We ran r2SCAN meta-GGA on hexagonal MnScSi [No. 189] and found that its theoretical density is 4.30 g/cc, its energy above the convex hull of competing phases is 8 meV per atom, its cohesion energy is 4.65 eV atom⁻¹ and its density of states at the Fermi level is 0.56 per eV per atom. Experimentally, it has a density of 4.44 g/cm³ (Fe2P type, X-ray density, X-ray diffraction). When Cu12Cd6Sb2Si5Te11S12 [P1] is calculated with r2SCANh, the theoretical density is 5.30 g/cc and the energy above the convex hull of competing phases is 99 meV per atom. We ran r2SCAN meta-GGA on BaPdGe [P213] and found that its theoretical density is 6.67 g/cc, its energy above the convex hull of competing phases is -102 meV per atom, its cohesion energy is 4.16 eV atom⁻¹ and its density of states at the Fermi level is 0.22 per eV per atom. When monoclinic Sn$_{2}$Rb$_{4}$Te$_{7}$ [No. 15] is calculated with r2SCAN+rVV10, the theoretical density is 4.46 g/cc, the energy above the convex hull of competing phases is 26 meV per atom and the cohesion energy is 2.90 eV atom⁻¹. When CuGe16F31 [P1] is calculated with r2SCAN+D4, the theoretical density is 3.95 g/cc and the energy above the convex hull of competing phases is 62 meV per atom. When tetragonal Y$_{4}$Na$_{5}$Si$_{4}$O$_{17}$ [No. 82] is calculated with r2SCAN meta-GGA, the theoretical density is 3.92 g/cc, the energy above the convex hull of competing phases is 17 meV per atom and the cohesion energy is 6.03 eV atom⁻¹. We ran r2SCAN+rVV10 on NaGaTe2 [No. 156] and found that its theoretical density is 4.63 g/cc, its cohesion energy is 2.80 eV atom⁻¹ and its density of states at the Fermi level is 0.157 per eV per atom. When tetragonal VRhCuO$_{6}$ [No. 113] is calculated with r2SCAN meta-GGA, the theoretical density is 5.82 g/cc, the energy above the convex hull of competing phases is 84 meV per atom, the cohesion energy is 4.84 eV atom⁻¹ and the density of states at the Fermi level is 0.32 per eV per atom. We ran r2SCAN meta-GGA on trigonal InMgLiF$_{6}$ [No. 150] and found that its theoretical density is 4.17 g/cc, its energy above the convex hull of competing phases is 4 meV per atom and its cohesion energy is 4.46 eV atom⁻¹. When cubic In$_{7}$Ag$_{24}$Si [No. 221] is calculated with r2SCAN meta-GGA, the theoretical density is 9.78 g/cc, the energy above the convex hull of competing phases is 45 meV per atom, the cohesion energy is 2.83 eV atom⁻¹ and the density of states at the Fermi level is 0.32 per eV per atom. When cubic RhRuY$_{2}$ [No. 225] is calculated with r2SCAN meta-GGA, the theoretical density is 8.06 g/cc, the energy above the convex hull of competing phases is 9 meV per atom, the cohesion energy is 5.60 eV atom⁻¹ and the density of states at the Fermi level is 0.48 per eV per atom. We ran r2SCAN+U on triclinic Mn$_{3}$Co$_{2}$O$_{9}$ [No. 2] and found that its theoretical density is 5.55 g/cc and its energy above the convex hull of competing phases is 51 meV per atom.